| Formula | Case | Method | Remark | Result |
|---|---|---|---|---|
| pristine W(110) | reaction C4H4N* + H2 → pyrrole + H* at a full inhibitor layer of pyrrole (bound by pyrrole → C4H4N* + ½ H2; 4.7 per nm²), cell footprint 1.48 nm², gas pressure set to 10 Pa | transition-state theory on rev-vdW-DF2//r2SCAN+rVV10 | r2SCAN+rVV10 missed its lab check on layers' densities and losses; a barrierless path may exist; a lower path may exist; the loss may only thin the layer; the saddle may be that of another motion | log10 of the net rate per site in s⁻¹ at 150 °C, for this reaction in the absence of competing ones -7.9; log10 of the net rate per site in s⁻¹ at 250 °C, for this reaction in the absence of competing ones -5.7; log10 of the net rate per site in s⁻¹ at 350 °C, for this reaction in the absence of competing ones -4.3; log10 of the net rate per site in s⁻¹ at 450 °C, for this reaction in the absence of competing ones -3.2 |
| hydroxylated m-HfO2(-111) (2.3 terminal OH/nm², 2.3 bridging OH/nm²) | bis(ethylcyclopentadienyl)ruthenium adsorbed, cell footprint 1.31 nm², gas pressure set to 10 Pa | transition-state theory on optB88-vdW//r2SCAN+rVV10 | not checked against measurements | lg θeq for molecular adsorption at 250 °C, with no reactions considered -3.5 |
| O-precovered Mo(110) (θ = 0.5 ML, threefold hollows, 2×1 structure) | reaction MoO2Cl2 → MoOCl2* + O*, cell footprint 1.12 nm², gas pressure set to 10 Pa | transition-state theory on optB88-vdW//r2SCAN+rVV10 | r2SCAN+rVV10 missed its lab check on sticking probabilities; a bond of the adsorbed molecule is much longer than in the gas; a higher saddle may lie on the way; the product can fall back, so it assumes a further step that takes 1 s; with estimated vibrations | log10 of the net rate per site in s⁻¹ at 150 °C, for this reaction in the absence of competing ones 1.3; log10 of the net rate per site in s⁻¹ at 250 °C, for this reaction in the absence of competing ones 1.1; log10 of the net rate per site in s⁻¹ at 350 °C, for this reaction in the absence of competing ones 1.0; log10 of the net rate per site in s⁻¹ at 450 °C, for this reaction in the absence of competing ones 0.8 |
| bare Ru(0001) | reaction [C8H17S]* + Hf(NMe2)4 → NMe2* + [C8H17S]Hf(NMe2)3 (Hf(NMe2)4 = tetrakis(dimethylamido)hafnium) at a full inhibitor layer of 1-octanethiol (bound by OctSH → C8H17S* + ½ H2; 5.7 per nm²), less one molecule per cell,, 1.57 nm² cell, gas at 10 Pa | transition-state theory on r2SCAN+rVV10 | not checked against measurements; from a constrained structure, not a true saddle; the reference layer relaxed to a lower form; with estimated vibrations | log10(ν / s⁻¹) of the reaction out of the adsorbed state at 250 °C 8.6; log10 of the forward rate constant from the adsorbed state (s⁻¹) at 250 °C -33.1 |
| amorphous Al2O3 with no terminating surface groups | HfCl4 adsorbed on a full inhibitor layer of aniline (bound by aniline → C6H6N* + H*; 2.7 per nm²), cell footprint 1.11 nm² | transition-state theory on HSE06-D3(BJ)//r2SCAN+rVV10 | not checked against measurements; one patch of a glass that a learned potential made; with estimated vibrations | Arrhenius Ea for molecular desorption at 250 °C 1.42 eV; base-10 logarithm of the rate constant for desorption of the intact molecule in s⁻¹ at 150 °C 1.8; base-10 logarithm of the rate constant for desorption of the intact molecule in s⁻¹ at 250 °C 5.0; base-10 logarithm of the rate constant for desorption of the intact molecule in s⁻¹ at 350 °C 7.2 |
| clean TiN (100) facet | Mo(CO)6 adsorbed on a full inhibitor layer of isopropanol (bound by iPrOH → C3H7O* + ½ H2; 5.0 per nm²), cell footprint 1.78 nm², gas pressure set to 10 Pa | transition-state theory on optB88-vdW//r2SCAN+rVV10 | not checked against measurements; its electronic state is in doubt; with estimated vibrations | lg θeq for molecular adsorption at 250 °C, with no reactions considered -8.2 |
| bare Cu(111) | reaction [CH3O3S]* + Ru(tmm)(CO)3 → [CH3O3S]Ru(tmm)(CO)2* + CO (Ru(tmm)(CO)3 = tricarbonyl(trimethylenemethane)ruthenium) at a full inhibitor layer of methanesulfonic acid (bound by MeSO3H → CH3SO3* + ½ H2; 5.4 per nm²), less one molecule per cell,, 1.48 nm² cell, gas at 10 Pa | transition-state theory on r2SCAN+rVV10 | not checked against measurements; the reference layer relaxed to a lower form; with estimated vibrations | log10[k_des(product) (s⁻¹)] at 250 °C 11.8; log10 of the reaction probability at 250 °C -17.1 |
| amorphous SiO2 surface with an OH density of 4.1 nm⁻² | reaction C6H15Si* + H2O → C6H16OSi + H* at a full inhibitor layer of butyl(dimethylamino)dimethylsilane (bound by SiMe2(nBu)(NMe2) + H* → SiC6H15* + C2H7N; 2.1 per nm²), cell footprint 1.45 nm², gas pressure set to 10 Pa | transition-state theory on ωB97M-V//r2SCAN+rVV10 | r2SCAN+rVV10 missed its lab check on layers' densities and losses; one patch of a glass that a learned potential made; the slab has a lower form | Ea for desorption of the gaseous product (Arrhenius, 250 °C) 1.03 eV; log10[k_des(product) (s⁻¹)] at 250 °C 8.9 |
| dimerized Si(100)-(2×1) slab bearing one OH per dimer along one side of the row and one H per dimer along the other | reaction O-H* + Hf(NEtMe)4 → O-Hf(NEtMe)3* + HNEtMe (Hf(NEtMe)4 = tetrakis(ethylmethylamido)hafnium), cell footprint 1.18 nm², gas pressure set to 10 Pa | transition-state theory on rev-vdW-DF2//r2SCAN+rVV10 | this method missed its lab check on sticking probabilities; an upper limit; crowded by its periodic images; no saddle was found | log10 of the net rate per site in s⁻¹ at 150 °C, for this reaction in the absence of competing ones 4.1; log10 of the net rate per site in s⁻¹ at 250 °C, for this reaction in the absence of competing ones 4.1; log10 of the net rate per site in s⁻¹ at 350 °C, for this reaction in the absence of competing ones 4.0; log10 of the net rate per site in s⁻¹ at 450 °C, for this reaction in the absence of competing ones 4.0 |
| β-Si3N4(0001) with 6.0 OH and 6.0 NH per nm², carrying the product of O-H* + Ru(PhEt)(Et-chd) → O-Ru(PhEt)(Et-chd·H)* | reaction Ru(PhEt)(Et-chd·H)* + H2 → RuH(PhEt)(Et-chd·H)* + H* (with that H on an atom that held the fragment), 1.50 nm² cell | HSE06-D3(BJ)//r2SCAN+rVV10 | not checked against measurements; a lower path may exist; the slab has a lower form | energy barrier with respect to the adsorbed state 0.84 eV; TS energy relative to separated reactants 0.73 eV |
| amorphous-like RuO2 layer on Ru(0001) with 3.8 surface OH per nm² (modelling Ru's native oxide) | reaction RuCp2 → C10H9Ru* + H* (by C-H scission; RuCp2 = bis(cyclopentadienyl)ruthenium), cell footprint 1.57 nm², gas pressure set to 10 Pa | transition-state theory on r2SCAN+rVV10 | this method missed its lab check on sticking probabilities; a higher saddle may lie on the way; a lower path may exist; one patch of a glass that a learned potential made; with estimated vibrations | log10(ν / s⁻¹) of the reaction out of the adsorbed state at 250 °C 10.9; log10 of the forward rate constant from the adsorbed state (s⁻¹) at 250 °C -4.1 |
| hydroxylated monoclinic ZrO2(-111), with 4.5 bridging OH per nm², carrying the product of O-H* + MoO2Br2 → O-MoO2Br* + HBr | H2 adsorbed, 1.33 nm² cell | ωB97M-V//r2SCAN+rVV10 | not checked against measurements | molecular ΔE_ads (negative for binding) -0.20 eV |
| 2×1-reconstructed Ge(100) with both atoms of each dimer terminated by one H apiece | SiCl4 adsorbed, cell footprint 1.28 nm² | HSE06-D3(BJ)//r2SCAN+rVV10 | not checked against measurements | molecular ΔE_ads (negative for binding) -0.50 eV |